DFT results

α-cristobalite SiO₂(101) with 4.9 Q³ silanols/nm², Cl atom (in Cl3HOW; bonded to W; accepting an H bond from O) of the adsorbed product of the step O-WCl4* + H2O → O-WCl3(OH)* + HCl (earlier: WCl5 binds at O-H and loses Cl as HCl), at a coverage of 0.61/nm² by HSE06 ΔSCF on r2SCAN+rVV10 geometries (remark: its lab check passed, but had no case like this; the product may have lower forms) -> core-level Cl 2p3/2 binding energy (from the vacuum level of the adsorbate-free surface, calibrated to one measured line) 204.41 eV